Task: estimate the rev-vdW-DF2 result for ZrSnSe4 [P-3m1].
Answer: average volume per atom 25.8 Å³ per atom